At the PET-MAD, by classical dynamics level, Zn$_3$Zr (P6$_3$/mmc) (temperature: 1000) shows a linear thermal expansivity α averaged over 300–1000 K in MD with a foundation potential of 14.6 ppm/°C.
According to PET-MAD, by classical dynamics, Al$_8$GaAu$_3$ (Pm$\bar{3}$m) (temperature: 1000) has a linear thermal expansivity α averaged over 300–1000 K in MD with a foundation potential of 14.0 ppm/°C.